Calculated properties

Formula, Space group, Case, Functional, Remark, Result
ordered Mg0.125Zn0.875Se, F-43m, "Pb replacing Mg, an ordered alloy", r2SCAN with HSE06 band edges, -, "ZPL (e⁻ capture at q = +1) 1.33 eV; relaxation energy for electron capture in charge state +1 0.25 eV; ⟨ħω⟩ (e⁻ capture, initial q = +1) 24 meV; lower-bound Huang-Rhys factor for capture of an electron by the defect with charge +1 10.2; classical barrier for nonradiative electron capture in the +1 charge state 1.17 eV; PL FWHM (300 K, electron capture, initial charge +1) 0.28 eV"
TaB2, P6/mmm, Mo interstitial migration, optB86b-vdW on r2SCAN geometries, not checked against measurements, "in-plane migration barrier, (001) plane 2.63 eV; upper bound on the migration barrier for three-dimensional diffusion 2.94 eV; dissolution energy of Mo at the rate-limiting saddle point (reference: bulk molybdenum) 11.83 eV; true interstitial energy above the ground-state configuration on a host lattice site 1.71 eV; Em for the direct interstitial mechanism, solute never residing on a host site 1.10 eV"
amorphous In-Ga mixed oxide with a molar In-to-Ga ratio of 2:1, -, "O atom (bonded to 3 In and 1 Ga at 2.03 to 2.65 Å), defect-free, quenched sample 3", r2SCAN with semicore states, such values missed their lab check; a learned potential made the glass, nuclear quadrupole coupling constant C_Q of ¹⁷O 4.20 MHz
SiHCl3/Si-terminated Mo3Si(110) with an F precoverage of 14.8 nm⁻², -, 1.35 nm² cell, optB88-vdW//rev-vdW-DF2, the same calculation in rev-vdW-DF2 missed its lab check on clean surfaces; the surface itself rearranges; the layer rearranges into a lower form than its reference; may include a further rebuilding of the surface; it binds differently on the clean surface, change in adsorption energy relative to the clean surface (positive = weaker binding) 0.10 eV
"zinc- and tin-codoped wurtzite GaN, with 4.17% and 4.17% of cation sites occupied, respectively", -, "stress-free, one quasi-random Ga44Zn2Sn2N48 cell, uniform polarization reversal through the layered hexagonal structure", PBEsol, the same calculation in r2SCAN+rVV10 missed its lab check; real films switch at far lower fields, "intrinsic coercive field from the maximum slope of the switching path, forward 36.7 MV/cm; Ec,int from the path's maximum slope, backward direction 36.6 MV/cm"
aqueous cleavage of the Si-N bond of Si(OSiH3)2(NH2)-NHSiH3 (a cluster model of silicon oxynitride) by HO2⁻ (keeping its O-O bond), -, "3 further explicit waters, etchant at 1 mol/L, associative path", ωB97M-V/C-PCM//B3LYP-D4, this method missed its lab check; the vibrations don't confirm a saddle, "relative Gibbs energy of TS1 (Si-O formation, 25 °C, separated reactants taken as zero) 35.8 kJ mol⁻¹"
amorphous indium gallium zinc oxide with an atomic ratio of In:Ga:Zn = 2:1:3, -, "In atom (bonded to 6 O at 2.10 to 2.39 Å), defect-free, quenched sample 3", LAK on r2SCAN geometries, "such values missed their lab check, which had only other elements; a learned potential made the glass", ¹¹⁵In quadrupole coupling C_Q (eQV_zz/h) 139 MHz
"hydroxylated hexagonal La2O3(0001), with 10.0 OH per nm²", -, "Cl atom (in Cl5Si2; bonded to Si) of the adsorbed product of the step O-H* + Si2Cl6 → O-Si(SiCl3)Cl2* + HCl (SiCl3 = trichlorosilyl), coverage 0.83 per nm²", r2SCAN on r2SCAN+rVV10 geometries, "one of several forms of this termination; the surface is metastable, as it has a lower form; the product may have lower forms; a little less sure, as it converged slowly", Bader charge of Cl with the core hole (hole charge included) 0.01 e; core-hole-induced increase in the adsorbate's Bader electron count (overestimates CT) 0.15
"Pca2₁ HfO2 with 6.25% Ca on cation sites, compensated by vacancies on 3.12% of O sites", -, "(111) film at -2% biaxial strain, one quasi-random Hf30Ca2O62 cell, uniform polarization reversal with oxygen crossing the cation planes, through Pbcm", r2SCAN, the same calculation in r2SCAN+rVV10 missed its lab check; real films switch at far lower fields, "intrinsic coercive field from the maximum slope of the switching path, forward 18.1 MV/cm; Ec,int from the path's maximum slope, backward direction 20.3 MV/cm"
"Mg_2 on TiN(111):F, with F in all sites of the next N layer", -, "lowest form found, unreacted with the surface", RPBE, the same calculation in r2SCAN+rVV10 missed its lab check; an idealized termination, energy per atom to break the cluster up completely into isolated adatoms on the surface 0.20 eV; detachment energy of one atom to an isolated adatom 0.39 eV; per-atom energy with the bulk metal as zero 1.11 eV; mean adsorption energy per atom relative to free atoms (positive = exothermic) 0.22 eV
bimolecular gas-phase exchange TiHCl3 + SiH4 → TiH2Cl2 + SiH3Cl, -, -, ωB97X-D3(BJ), -, distance between the Ti and Cl atoms of the reacting bond in the first reactant 2.16 Å; Mayer bond order (MBO) of the reactive Ti–Cl bond in the first reactant 1.17; Hirshfeld charge of Ti in the first reactant 0.44 e; length of the reacting Si–H bond in the second reactant 1.48 Å; Mayer's bond order for the reacting silicon-hydrogen bond in the second-listed reactant 0.96; Hirshfeld partial charge on the Si atom of the second reactant 0.29 e
amorphous In-Ga mixed oxide with a molar In-to-Ga ratio of 1:2, -, "O atom (neighbours In at 2.06 Å (which has 5 O), Ga at 2.06 Å (5 O), Ga at 2.07 Å (5 O), In at 2.23 Å (6 O)), defect-free, quenched sample 5, 1 eV broadening, energy scale calibrated to ZnO's measured peak", r2SCAN with half a core hole, such values missed their lab check; a learned potential made the glass, O K-edge absorption onset at a cross section of 0.25 Mb 531.91 eV; intensity-weighted mean energy of the O K-edge absorption (528–548 eV) 538.79 eV; location of the 1st of 2 maxima in the O K-edge absorption cross-section 533.8 eV; absorption peak position E_peak at the O K edge (peak 2 of 2) 541.2 eV
"single niobium adatom at an A-type step, with its square microfacet, on Pt(111)", -, -, r2SCAN+rVV10, "this method missed its lab check on metal adatoms; the adatom is metastable, as it's lower once it enters or rearranges the surface; the slab's magnetism may be an artefact", "Ead at the lower side of the step edge (isolated-atom reference, negative = stable) -8.366 eV"
the aqueous cleavage of the Si-H bond of SiH3-H by water (helped by NH3), -, "3 further explicit waters, etchant at 1 mol/L, associative path", DLPNO-CCSD(T)/CBS//B3LYP-D4 plus ωB97M-V/SMD solvation, "this method missed its lab check; the change with temperature is unreliable; rough, as its top isn't a saddle", "log₁₀(k_TST/s⁻¹) per bond (80 °C, [etchant] = 1 M) -4.6"
wurtzite ZnO, P63mc, "vanadium (V, which isn't a vacancy) on Zn's site, charge +1, spin 1, about C3v symmetry, nucleus: V with 4 O at 1.91 to 1.92 Å, part of the defect and with the most spin", PBEsol on HSE06 geometries, "transition-metal guests' couplings missed their lab check; the orbital term is left out, and may be large", isotropic part of the ⁵¹V A tensor -90.3 MHz; ⁵¹V anisotropic hyperfine coupling constant b (A∥ = A_iso + 2b) 7.27 MHz
V_O + 2 H near the a-ZrO2/a-SiO2 interface, -, 1.2 Å into the amorphous ZrO2 from interface 1, TASK, one site in one model; a metastable level in HSE06; the passivant doesn't stay bonded at the defect; the defect moves or rebonds away from this site; a nearby site is lower; a lower state of another sort isn't counted; the same calculation in HSE06 missed its lab check, thermodynamic charge-state transition energy (+4/+3) measured from the valence band top of amorphous ZrO2 3.45 eV
H-terminated Si(100)-(2×1) (one H per dimer atom), -, "adsorbed product of the step Si-H* + Cu(acac)2 → Si-Cu(acac)* + Hacac, coverage 0.85 per nm²", r2SCAN on r2SCAN+rVV10 geometries, the product may have lower forms, adsorption-induced vacuum level shift ΔE_vac (relative to the surface without adsorbate) -0.43 eV
4L GaS (AbbA/CaaC/AbbA/BaaB), -, "sites lettered from the bottom, anions in capitals", rev-vdW-DF2, not checked against measurements, lattice parameter fixed to that of the isolated monolayer 3.600 Å; potential step (top vacuum minus bottom vacuum) -0.8 mV; vertical electric polarisation P_2D (upwards taken as positive) -0.007 pC/m
"rearranged form of fluorinated monoclinic HfO2(-111), with F, then modified (O replaced by 2 F: 1.5 per nm²)", -, "recoil ejection of HfF5 from the surface, kick along the outward normal to the group HfF5 as a whole with ligands that it shared with its neighbours, which has 2 Hf-O, 1 Hf-F and 5 F-Hf bonds to the surface and whose Hf lies 3.77 Å below the highest atom, 1.31 nm² cell at 0 K, one trajectory after a recoil of 13.84 eV", r2SCAN molecular dynamics, "may be off, as the trajectory didn't conserve energy well", potential energy change at 166.11 fs 7.80 eV; potential energy change at 195.79 fs 8.98 eV; potential energy change at 231.21 fs 7.71 eV; potential energy change at 278.42 fs 8.42 eV; potential energy change at 327.51 fs 8.66 eV
rutile SnO2, P42/mnm, "F on O's site next to Ga on Sn's site, charge +1, spin 1/2, about Cs symmetry, nucleus: Sn with 6 O at 2.01 to 2.20 Å, 2.2 Å from the atom with the most spin", r2SCAN on HSE06 geometries, the isotropic part lacks core polarization, isotropic ¹¹⁹Sn hyperfine coupling constant A_iso 111 MHz; axial component b of the tin-119 hyperfine tensor (A∥ = A_iso + 2b) 4.66 MHz
zinc-blende ZnS, F-43m, "Co on Zn's site, net spin 3 μB at charge 0 and 2 μB at charge -1", r2SCAN, this method missed its lab check, acceptor level (-1/0) above Ev 2.30 eV; acceptor level (-1/0) below Ec 0.41 eV
third transition state in the aqueous cleavage of the Si-N bond of Si(NHSiH3)(NH2)2-NH2 (a cluster model of silicon nitride) by HF with H3PO4, -, "3 further explicit waters, etchant at 1 mol/L, its parts already together, associative path; at this point: H transfer", B3LYP-D4/C-PCM, -, Si–N(leaving group) distance 1.978 Å; magnitude of the unstable-mode frequency 471 1/cm
reaction Ru(CH2CHCHCH2)(PhEt)* → Ru(CH2CHCHCH)(PhEt)* + H* on Ru(10-15) precovered with 1.2 PhEt per nm², -, "1.69 nm² cell, PhEt: ethylbenzene", harmonic transition-state theory on optB88-vdW//rev-vdW-DF2, "the same calculation in rev-vdW-DF2 missed its lab check on clean surfaces' barriers; may be too fast, as any rise to the separated fragments isn't counted", log10 of the unblocked reaction probability per gas-surface encounter at 300 °C (no blocking by the layer) 0.0
a-Al2O3 (7.2 OH/nm²), -, "surface Al atom (bonded to 4 O; 3.0 Å below the adsorbate-free surface's top heavy atom) beside reacted ZrCp(NMe2)3 (turned into C11H24N3Zr (with H from the slab, on O)), coverage 0.45 per nm²", r2SCAN ΔSCF on r2SCAN+rVV10 geometries, "its lab check passed, but had no case like this; one small patch, and a learned potential made the glass; the surface is metastable, as it has a lower form; its calibration, in a metal, may not carry over; other products may be lower", BE(Al 2p3/2) relative to E_vac of the surface prior to adsorption (single-line experimental calibration) 79.38 eV